First-principles data

Q: What does HSE06 hybrid DFT give for a Co substitutional on Hf (CoHf) in ordered Hf0.5Zr0.5O2 (Pc, No. 7) (polar orthorhombic phase, Hf and Zr in alternate (001) planes, charge +1, spin 1, about C1 symmetry, nucleus: O with 1 Co at 1.88 Å, 1 Hf at 2.14 Å and 2 Zr at 2.15 to 2.30 Å, 1.88 Å from the atom with the most spin) (remark: a lower, rearranged state exists; the ground state is unsure)?
A: The net p spin on the atom (in its PAW sphere) is -0.061 electrons.

Task: estimate the optB88-vdW//rev-vdW-DF2 result for Al(CH3)2Cl(ads) → Al(CH3)2(ads) + Cl(ads) on RuAl(100) (Al termination, F precoverage 13.0 nm⁻²) (supercell area of 1.07 nm²) (remark: the same calculation in rev-vdW-DF2 missed its lab check on clean surfaces' barriers; the surface itself rearranges; the layer rearranges into a higher form than its reference, and a lower one may exist; an adsorbed state may be short-lived).
Answer: activation barrier from the adsorbed reactant 0.44 eV

Task: estimate the rev-vdW-DF2//r2SCAN+rVV10 result for the reaction O-Y(MeCp)2* + H2O → O-Y(MeCp)(OH)* + MeCpH (co-reactant's ligand exchange; following O-H* + Y(MeCp)3 → O-Y(MeCp)2* + MeCpH; the grafted Y is bonded to one O and one OH of the surface) on α-cristobalite SiO2(101) with 4.9 single silanols per nm² (1.63 nm² cell) (remark: not checked against measurements; includes a rearrangement of the surface).
Answer: adsorption energy before reaction (negative if bound) -0.92 eV

Task: estimate the RPBE result for a regular Si-Ge bond near the interface of SiO2 on Ge(001) (0.2 Å into the amorphous SiO2 from interface 2, total charge 0, reaction: Si-Ge + H2O → Si-OH + H-Ge) (remark: one path at one site in one model; not checked against measurements).
Answer: energy of the initial state relative to the neutral site alone and H2O in the gas 0.49 eV, energy of the transition state relative to the neutral site alone and H2O in the gas 1.39 eV and energy of the final state relative to the neutral site alone and H2O in the gas 0.59 eV

Task: estimate the HSE06 hybrid DFT result for O on N's site with added H near the interface of Al2O3 on GaN(0001) (6.2 Å deep in GaN, interface 2, N-face (000-1) GaN/Al2O3) (remark: one site in one model; the passivant doesn't stay bonded at the defect; this method missed its lab check).
Answer: transition level above valence band of GaN (+2/0) 2.26 eV

Q: What does r2SCAN+rVV10 give for the reaction Si-CH3 + CH3OH → Si-OCH3 + CH4 of one molecule with one Si-CH3 bond in methyl-terminated OSG (SiCOH) with Me/Si = 1.0 (Si22C22O33H66 cell) (single typical site: bond length 1.86 Å, Si under attack with 2 O and 2 C neighbors, departing C with 3 H and 1 Si neighbors and angles to the bond of 110°, 111° and 112°) (remark: this method missed its lab check on reaction energies; the glass is a bond-switching model)?
A: The free energy of reaction (each gas at 1 bar, with the by-product removed to the gas, 25 °C) is -1.24 eV, the free energy of reaction (each gas at 1 bar, with the by-product removed to the gas, 400 °C) is -1.15 eV and the free energy of reaction (each gas at 1 bar, with the by-product removed to the gas, 900 °C) is -1.02 eV.

Q: What does PBE0-D3(BJ)//ωB97X-D3(BJ) give for the gas-phase insertion MoCl5 + GeH2 → Mo(GeH2Cl)Cl4 (remark: the same calculation in ωB97M-V missed its lab check on transition metals' reaction enthalpies; the bond is only partly broken in the product)?
A: The reaction enthalpy at 298 K is -225.4 kJ/mol.

Q: What does r2SCAN+rVV10 give for RuCp2 adsorbed on bare 4H-SiC(11-20) (coverage 0.93 per nm², intact) (remark: partly dissociated, with a bond stretched by over 18%)?
A: The largest change in C-H bond length on adsorption is 0.025 Å.